| crystal | space group | theory | result |
|---|---|---|---|
| Al10Ga4Ca2Sr10O32Te | I-4 | r2SCAN | formation energy -3.04 eV/atom |
| Zr4Co2C | Fd-3m | r2SCAN | volume 16.5 Å³/atom |
| Be2Ge2SbAs3 | C2 | r2SCAN | theoretical band gap 0.57 eV |
| PbBaTe2 | P41212 | r2SCAN+rVV10 | formation energy -1.27 eV/atom |